[r2SCAN+U and HSE06] SrCoAs2O7 (P2_1/c): static dielectric constant = 7.9
[r2SCAN meta-GGA] 21R-SiC, for T = 600 K: wavenumber below which vibrational modes carry 50% of the heat current = 200 1/cm, wavenumber below which vibrational modes carry 90% of the heat current = 395 1/cm
[r2SCAN meta-GGA] LaCoC2 (Cc): √⟨u²⟩ per Cartesian component for La at 298 K = 0.067 angstrom, √⟨u²⟩ per Cartesian component for Co at 298 K = 0.067 angstrom, √⟨u²⟩ per Cartesian component for C at 298 K = 0.072 angstrom
[r2SCAN+U] SrMn(PO4)2 (P-3): frequency of the highest phonon mode = 1163 1/cm, phonon band center = 484 1/cm, θD (from mean phonon frequency) = 928 K, largest phonon band gap = 278 1/cm, phonon zero-point energy EZP = 90.0 meV per atom, specific heat cv at 298 K = 0.590 J g⁻¹ K⁻¹
[r2SCAN+rVV10] CsYSe4 (P4/nbm), for T = 600 K: lattice heat conductivity = 0.86 W/(m K), lattice thermal conductivity κl in the absence of isotopic disorder = 0.87 W/(m K), κ_lat (grain size 100 nm) = 0.72 W/(m K), thermal diffusivity α (lattice only) = 0.61 mm²/s, constant-volume heat capacity = 1.41 MJ/(m³ K), mode-heat-capacity-weighted average anharmonic linewidth as a percentage of frequency = 5.8
[r2SCAN meta-GGA] ScNbPd2Sn2 (Pmn2_1), for T = 300 K: cubic anharmonicity of the forces at classical thermal amplitudes as a percentage of the harmonic term = 15, percentage of the inverse lifetime of heat-carrying phonons due to four-phonon collisions = 3, percentage of lattice thermal conductivity from wave-like tunnelling = 1
[r2SCAN meta-GGA] Sc2Ge2O7 (Fd-3m): hull distance = 0.0 meV per atom, atomization energy per atom = 6.02 eV atom⁻¹, density ρ = 5.20 g/cc
[HSE06 hybrid DFT] GdInO3 (P63cm): high-frequency relative permittivity = 3.90, refractive index (RI) = 1.97, linear birefringence = 0.022, below-bandgap Fresnel reflectance = 0.107, electronic contribution to the polarizability = 8.45 Å³ per formula unit